Compound	Space group	System	Theory	Remark	Result
ordered Hf<sub>0.5</sub>Zr<sub>0.5</sub>O<sub>2</sub>	Pc	substitutional Al on the Hf site, polar orthorhombic phase, Hf and Zr in alternate (001) planes, charge 0, spin 1/2, about C1 symmetry, nucleus: O with 1 Hf at 2.02 Å and 2 Zr at 2.02 to 2.12 Å, 2.81 Å from the atom with the most spin	HSE	a lower, rearranged state exists	smallest-magnitude principal value of the ¹⁷O hyperfine tensor -0.39 MHz; intermediate-magnitude principal value of the ¹⁷O hyperfine tensor -0.52 MHz; ¹⁷O principal hyperfine coupling constant (largest in magnitude) -9.16 MHz; core-polarization contribution to the ¹⁷O isotropic hyperfine coupling constant 2.15 MHz
BCl3 adsorbed on bare amorphous InGaZnO4	-	coverage 0.86 per nm², intact	r2SCAN+rVV10	partly dissociated, with a bond stretched by over 18%; one small patch, and a learned potential made the glass; at best metastable, as a reacted form is lower in r2SCAN+rVV10	shortest adsorbate–surface Cl–Zn distance 2.59 angstrom; shortest adsorbate–surface Cl–Ga distance 2.38 angstrom; shortest adsorbate–surface B–O distance 1.41 angstrom; maximum change in B–Cl bond length upon adsorption 0.328 angstrom
amorphous multicomponent oxide with In, Ga and Zn cations in a mole ratio of 4:2:3	-	O atom (neighbours In at 2.12 Å (which has 5 O), In at 2.16 Å (4 O), In at 2.22 Å (6 O), In at 2.47 Å (6 O); 2.79 Å from the defect) at an O vacancy (charge +1; the missing O was bonded to 3 In and 1 Zn; nearest metals Zn at 2.0 Å, In at 2.1 Å, In at 2.6 Å, In at 3.1 Å and Zn at 3.6 Å)	HSE06 on r2SCAN geometries	not checked against measurements; a learned potential made the glass; it may ionize in a larger cell; this form is never the stable one in HSE06	contact hyperfine parameter for O-17 -127 MHz; smallest-magnitude principal value of the ¹⁷O hyperfine tensor -113 MHz; intermediate-magnitude principal value of the ¹⁷O hyperfine tensor -114 MHz; principal ¹⁷O hyperfine coupling constant of largest magnitude -154 MHz
dissociative (e,2e) ionization of gas-phase MoF<sub>5</sub>(NCO) to NCO⁺ and neutral MoF<sub>5</sub>	-	-	B2GP-PLYP-D3(BJ)//ωB97X-D3(BJ)	not checked against measurements	0 K thermochemical threshold energy 14.43 eV
Cu2O	Pn-3m	Ta on Cu's site, in the growth that favours it most, with chemical potentials relative to the elements of -6.89 eV for Ta and 0 eV for Cu	r2SCAN with HSE06 band edges	not checked against measurements	defect formation energy at the valence band maximum (q = +2) 6.37 eV; defect formation energy at the valence band maximum (q = +1) 6.84 eV; defect formation energy at the valence band maximum (q = 0) 7.42 eV; defect formation energy at the valence band maximum (q = -1) 8.81 eV; defect formation energy at the valence band maximum (q = -2) 10.78 eV; defect formation energy E^f for a mid-gap Fermi level 7.42 eV
aqueous cleavage of the Si-H bond of SiH(SiH3)2-H (a cluster model of silicon) by acid hydrolysis with H3O⁺	-	3 additional explicit water molecules, 1 M etchant, direct pathway without adduct formation	ωB97M-V/SMD//B3LYP-D4	this method missed its lab check; probably too high, as the hydronium must stay beside the bond	electronic energy of the reactant complex relative to the isolated reactants -19.0 kJ/mol; electronic energy of the transition state relative to the separated reactants (Si-O forms, Si-H breaks and 2 H transfers) 80.5 kJ/mol; E<sub>elec</sub>(PC) rel. to isolated reactants -34.4 kJ/mol
gas-phase reaction As(CF3)3 → As(CF3)2 + CF3	-	-	a collision-limit estimate on ωB97M(2)//PBE0-D3(BJ)	not checked against measurements	upper limit of log10 k∞ (k∞ in s⁻¹) at 200 °C -8.7; upper limit of log10 k∞ (k∞ in s⁻¹) at 300 °C -3.7; upper limit of log10 k∞ (k∞ in s⁻¹) at 400 °C -0.1
Cu self-diffusion along the Σ7 (111) twist grain boundary in fcc Cu	-	-	r²SCAN	this method missed its lab check	Cu vacancy migration energy along [3-2-1] 0.66 eV; Cu vacancy migration energy along [14-5] 0.66 eV; E<sub>m</sub>(Cu_i) along [3-2-1], self-interstitial 0.16 eV; E<sub>m</sub>(Cu_i) along [14-5], self-interstitial 0.16 eV
amorphous Si3N4 with 4.3 NH2 and 4.3 NH per nm²	-	reaction [C5H9O2]* + HfCl4 → Cl* + [C5H9O2]HfCl3 at a full inhibitor layer of pivalic acid (bound by tBuCOOH + NH2* → C5H9O2* + NH3; 3.4 per nm²), less one molecule per cell,, 1.16 nm² cell	ωB97M-V//r2SCAN+rVV10	not checked against measurements; its edge-sharing tetrahedra may be unusually reactive; one patch of a glass that a learned potential made; the slab has a lower form	ΔE<sub>rxn</sub> (separated reactants → adsorbed products) -0.89 eV; overall reaction energy, separated reactants to separated products 0.15 eV
c-CH<sub>2</sub>CH<sub>2</sub>CH<sub>2</sub>CH<sub>2</sub>CHCH/Ir(211)	-	-	detailed balance with unit sticking on RPBE//rev-vdW-DF2	the same calculation in rev-vdW-DF2 missed its lab check on binding energies	lg(k<sub>des</sub>/s⁻¹) at T = 200 °C 8.5; lg(k<sub>des</sub>/s⁻¹) at T = 300 °C 10.0; lg(k<sub>des</sub>/s⁻¹) at T = 400 °C 11.0
a-SiO<sub>2</sub> slab with 4.1 surface OH per nm²	-	reaction O-[C5H15N2Si]* + MoO2Cl2 → O-MoOCl2(O[C5H15N2Si])* at a full inhibitor layer of tris(dimethylamino)(methyl)silane (bound by SiMe(NMe2)3 + H* → SiC5H15N2* + C2H7N; 1.4 per nm²), less one molecule per cell,, 1.45 nm² slab cell, gas phase at 10 Pa	transition-state theory on r2SCAN+rVV10	not checked against measurements; one patch of a glass that a learned potential made; the slab has a lower form; with estimated vibrations	log10 of the prefactor of the reaction from the adsorbed state in s⁻¹ at 400 °C 13.2; log10(k/s⁻¹) from the adsorbed state at 400 °C -3.3
the gas-phase dissociative ionization e⁻ + CdF → Cd + F⁺ + 2 e⁻	-	-	CCSD(T)//ωB97X-D3(BJ)	not checked against measurements	0 K thermochemical threshold energy 19.77 eV
gas-phase reaction Ru(cymene) + Si(OH)(NH2)3 → RuH(OSi(NH2)3)(cymene)	-	second reactant: a molecular model of a silanol on nitride; surface modeled: silicon nitride; cymene: p-cymene	PW6B95-D3(BJ)//ωB97X-D3(BJ) (ωB97X-V for some structures)	not checked against measurements; another of the model's groups binds in the highest saddle, which may lie too low	activation enthalpy at 298 K relative to the separated reactants on the triplet surface -15.2 kJ/mol
Ti-doped m-ZrO<sub>2</sub> (P21/c), 25 cat% Ti	-	σ = 0, single SQS configuration, Zr<sub>24</sub>Ti<sub>8</sub>O<sub>64</sub>	r2SCAN+rVV10	-	mean Bader charge on Ti atoms 2.35 e; mean Bader charge on Zr atoms 2.68 e; mean Bader charge on O atoms -1.30 e
amorphous In<sub>2</sub>O<sub>3</sub> (a-In<sub>2</sub>O<sub>3</sub>)	-	In atom (bonded to 5 O at 2.06 to 2.33 Å), non-defective cell, melt-quench realization 1	r²SCAN	such values missed their lab check, which had only other elements; a learned potential made the glass	¹¹⁵In nuclear quadrupole coupling constant (C_Q) 102 MHz; electric-field-gradient (EFG) asymmetry η 0.13
OH-terminated a-WO<sub>3</sub> (4.1 OH/nm²) as a model for tungsten native oxide	-	reaction Hf(NO3)4 → Hf(NO3)3* + NO3*, 1.46 nm² slab cell, gas phase at 10 Pa	transition-state theory on HSE06-D3(BJ)//r2SCAN+rVV10	r2SCAN+rVV10 missed its lab check on sticking probabilities; one patch of a glass that a learned potential made; the saddle covers only part of the step; with estimated vibrations	log10(k/s⁻¹) from the adsorbed state at 250 °C 5.5
molecular N<sub>2</sub> at an interstitial site in a-In-Ga-O (In:Ga atomic ratio 1:5)	-	void-adjacent site where it sits as molecular N<sub>2</sub> in charge state 0, neither N bonded to a metal, E<sub>F</sub> at the CBM, relative to N<sub>2</sub> gas	DD-PBE0	a learned potential made the glass; not checked against measurements; without dispersion; one site in one model	defect formation energy E^f[X^q] for q = 0 1.50 eV
O-vacancy defect in a-In-Ga-Zn-O of metal composition In:Ga:Zn = 1:1:2 (atomic)	-	site-averaged value	r²SCAN	a learned potential made the glass; probably too shallow; leaves out levels buried in the valence band, so may be too shallow; some of its traps are shallow in r2SCAN, and may ionise in a larger cell	E<sub>KS</sub> − E<sub>CBM</sub> for the filled defect level, q = 0 -0.83 eV
gaseous Ge(OMe)4	-	name: tetramethoxygermane	binary-encounter-Bethe (BEB) theory on Hartree-Fock orbitals with an ωB97M-V threshold	not checked against measurements	total electron-impact ionization cross section at 12 eV 0.424 Å²; total electron-impact ionization cross section at 15 eV 1.78 Å²; total electron-impact ionization cross section at 20 eV 5.29 Å²; total electron-impact ionization cross section at 30 eV 11.7 Å²; total electron-impact ionization cross section at 50 eV 17.7 Å²; total electron-impact ionization cross section at 70 eV 19.5 Å²
wolfram	Im-3m	isolated 0.67 nm thick (110) slab, conduction along [1-1-1] at 300 K, 3 atomic planes thick	PBEsol on rescaled r2SCAN geometries	not checked against measurements	conductance per unit width in the ballistic limit 12.9 G₀/nm; specific ballistic conductance G<sub>b</sub>/A 1.49 ×10¹⁵ S/m²; area-normalized ballistic conductance relative to bulk 1.56; σ/σ<sub>bulk</sub> (same constant τ) 1.17
bare C54-TiSi2(001)	-	surface Ti atom (bonded to 2 H and 8 Si; level with the adsorbate-free surface's top heavy atom) beside intact adsorbed H2, coverage 0.64 per nm²	PBEsol ΔSCF on r2SCAN+rVV10 geometries	its lab check passed, but had no case like this; the thin slab distorts; the surface is metastable, as it has a lower form; its calibration, in a metal, may not carry over	Ti 2p3/2 binding energy (referenced to the Fermi level, calibrated to one measured line) 453.71 eV
L12 TaRh<sub>3</sub>	Pm-3m	r2SCAN-optimized geometry	r2SCAN + spin-orbit coupling + Boltzmann transport with a constant mean free path	the same calculation in r2SCAN missed its lab check	apparent carrier concentration from the magnitude of the mean Hall coefficient at 295 K 6.19 ×10²² cm⁻³; μ<sub>H</sub>(295 K) per nm of mean free path 0.996 cm² V⁻¹ s⁻¹
otherwise clean Si<sub>0.5</sub>Ge<sub>0.5</sub>(001)(2×1) of an unrelaxed epilayer lattice-locked to silicon, −2.0% biaxial strain	-	reaction GeH2* → GeH* + H* (decomposition of an adsorbed fragment; the group's H moves to a surface Si atom that is two bonds from its site) bridging the two atoms of one dimer (Si and Si), surface cell area 2.36 nm²	transition-state theory on HSE06-D3(BJ)//r2SCAN+rVV10	r2SCAN+rVV10 missed its lab check on barriers; one random arrangement of the alloy	log k (base 10, s⁻¹), 400 °C 6.4; log k (base 10, s⁻¹), 600 °C 7.9; log k (base 10, s⁻¹), 800 °C 8.9; log k (base 10, s⁻¹), 1000 °C 9.6
amorphous In-Ga oxide (In:Ga = 3:1)	-	O atom (bonded to 2 In and 1 Ga; 3.85 Å from the defect) at interstitial H (charge +1; as a hydroxyl; nearest metals In at 2.5 Å, In at 2.6 Å, In at 2.8 Å, In at 2.9 Å and In at 2.9 Å)	LAK on r2SCAN geometries	such values missed their lab check; a learned potential made the glass	C_Q (e²qQ/h) of ¹⁷O 5.17 MHz
reaction Ru(Me-amd)2* + H* → Ru(Me-amd)* + HMe-amd* on Ru(10-15)	-	HMe-amd: N,N'-dimethylacetamidine, Me-amd: N,N'-dimethylacetamidinate	r2SCAN+rVV10//rev-vdW-DF2	the same calculation in rev-vdW-DF2 missed its lab check; the barrier may be far too high, as the path may not begin at the reactant's lowest pose	activation barrier from reactants adsorbed at infinite separation 1.55 eV
(001)-oriented ferroelectric BaTiO<sub>3</sub> film (P4mm) sandwiched between short-circuited TiN(001) electrodes	-	16 cation planes thick, ending in TiO2 below and BaO above, rock-salt TiN strained to fit the film, abrupt single-domain model, polarized toward the top interface, at the interface that the polarization points toward	r2SCAN+rVV10	not checked against measurements; the electrode is strained by up to 6.1%	surface density of contacts between the film's Ba and the electrode's Ti 31.8 per nm²; d<sub>min</sub>(Ba_film–Ti_electrode) 3.11 angstrom; average contact length d<sub>avg</sub> from barium in the film to titanium in the electrode 3.88 angstrom; surface density of contacts between the film's Ba and the electrode's N 25.4 per nm²; d<sub>min</sub>(Ba_film–N_electrode) 3.38 angstrom; average contact length d<sub>avg</sub> from barium in the film to nitrogen in the electrode 3.40 angstrom
gaseous Hacnac⁻	-	doublet, anion of: 4-methylamino-3-penten-2-one	ωB97X-D3(BJ)	more diffuse functions might bind the anion more; the ion is at best metastable	q<sub>Hirshfeld</sub>(O) -0.41 e; minimum Hirshfeld spin population on a single CH<sub>3</sub> group 0.04; highest Hirshfeld spin population on one CH<sub>3</sub> group 0.09; lowest Hirshfeld spin population on one C atom that bears no H 0.20; highest Hirshfeld spin population on one C atom that bears no H 0.36; Hirshfeld spin density on the NH group 0.08
a 6-layer stack of WSe2 in AbA BcB CaC AbA BcB CaC stacking	-	sites lettered from the bottom, anions in capitals	HSE06 on r2SCAN+rVV10 geometries	not checked against measurements	wavefunction weight on layer 6 from the bottom at the valence band edge E<sub>v</sub> 14 %; conduction band minimum at 0.56 of the way along Γ–K relative to the top vacuum level -3.749 eV; CBM weight on layer 1 from the bottom 22 %; CBM weight on layer 2 from the bottom 36 %; CBM weight on layer 3 from the bottom 27 %; CBM weight on layer 4 from the bottom 12 %
gaseous WFCl2	-	name: dichlorofluorotungsten	r2SCAN-D4//ωB97X-D3(BJ)	not checked against measurements	vertical IP 8.44 eV; EA_v 1.23 eV
atomic O adlayer on Al/Co-terminated CoAl(110)	-	0.91 nm² surface supercell	rev-vdW-DF2	-	surface work function at 1.1 adsorbates/nm² 5.08 eV; mean Bader charge per adsorbate at 1.1 per nm² -1.49 e; surface work function at 4.4 adsorbates/nm² 5.46 eV; mean Bader charge per adsorbate at 4.4 per nm² -1.50 e; surface work function at 6.6 adsorbates/nm² 5.72 eV; mean Bader charge per adsorbate at 6.6 per nm² -1.47 e
amorphous In-Ga-Zn oxide (In:Ga:Zn = 2:3:1)	-	O atom (bonded to 1 In and 2 Ga; 3.28 Å from the defect) at interstitial H (charge -1; as a hydroxyl; nearest metals Ga at 2.5 Å, In at 2.5 Å, Ga at 2.6 Å, Ga at 3.0 Å and Ga at 3.0 Å)	r²SCAN	not checked against measurements; a learned potential made the glass; it may ionize in a larger cell; metals trap two of the electrons, and in HSE06 such forms are almost never as stable as charge +1; without the cell's charged background, about 0.2 eV higher per unit of positive charge; with the core hole its sign may differ	O 1s BE shift (initial state only) vs. mean O BE of the defect-free film 0.08 eV; initial-state chemical shift of the O 1s XPS binding energy from the same atom's defect-free value -0.11 eV
formation of Ni(SiH<sub>3</sub>)<sub>2</sub>Cl<sub>2</sub> from NiCl<sub>2</sub> and Si<sub>2</sub>H<sub>6</sub> by gas-phase oxidative addition	-	-	CCSD(T)//ωB97X-D3(BJ)	the same calculation in ωB97M-V missed its lab check on transition metals' reaction enthalpies; a large T1 diagnostic	ΔH of reaction at 298 K -65.9 kJ/mol